First-principles data

Within DFT-r2SCAN, Y₆Pt₇Cu [R3̄, rhombohedral] is found to have a density of 11.41 g/cm³, an E_hull (compound itself excluded from the hull) of 56 meV/atom, an E_coh of 6.05 eV atom⁻¹ and a density of states at the Fermi level of 0.52 per eV per atom.